| formula | case | theory | remark | result |
|---|---|---|---|---|
| silicon (100)-(2×1) with a single fluorine on each dimer atom | etch step (*Si)SiF3 + Cl(g) → *Si• + SiClF3(g) (Cl• breaking the last Si-Si back bond; once the site has reacted with 2 F2), surface unit cell of 1.18 nm² | transition-state theory on HSE06-D3(BJ)//r²SCAN+rVV10 with a CCSD(T) cluster correction | this method missed its lab check on barriers; a barrierless path may exist; its electronic state is in doubt; semilocal DFT tends to lower or remove radicals' barriers; without the halogen atom's spin-orbit coupling | log10 of the rate of crossing the barrier in s⁻¹ (from the gas at 1 Torr, per free site, 25 °C) -2.3; log10 of the rate of crossing the barrier in s⁻¹ (from the gas at 1 Torr, per free site, 250 °C) 0.5; log10 of the rate of crossing the barrier in s⁻¹ (from the gas at 1 Torr, per free site, 600 °C) 2.1 |
| clean InP(110) | etch step CH3Cl(g) → CH3 (on 1 P) + Cl (on 1 In) (CH3Cl breaking its C-Cl bond), surface unit cell of 1.47 nm² | transition-state theory on HSE06-D3(BJ)//r²SCAN+rVV10 | not checked against measurements | log10 of the rate of crossing the barrier in s⁻¹ (from the gas at 1 Torr, per free site, 25 °C) 0.5; log10 of the rate of crossing the barrier in s⁻¹ (from the gas at 1 Torr, per free site, 250 °C) 1.1; log10 of the rate of crossing the barrier in s⁻¹ (from the gas at 1 Torr, per free site, 600 °C) 1.7; log10 of the rate constant of crossing the barrier in s⁻¹ (from the adsorbed state, 25 °C) 1.2; log10 of the rate constant of crossing the barrier in s⁻¹ (from the adsorbed state, 250 °C) 5.9; log10 of the rate constant of crossing the barrier in s⁻¹ (from the adsorbed state, 600 °C) 8.5 |